Task: estimate the r2SCAN+D3(BJ) result for Bi2Se2ICl (space group Cm).
Answer: mean distance from I to its 3 nearest neighbours 3.238 Å and mean distance from Cl to its 3 nearest neighbours 2.941 Å

Q: What does r2SCAN+rVV10 give for Pb4Br4I3Cl (space group Cm)?
A: The mean distance from I to its 3 nearest neighbours is 3.217 Å and the mean distance from Cl to its 3 nearest neighbours is 2.925 Å.

Task: estimate the HSE06+D3 result for Li2TeI3Br3 (space group Cm).
Answer: mean distance from I to its 3 nearest neighbours 2.963 Å and mean distance from Br to its 3 nearest neighbours 2.740 Å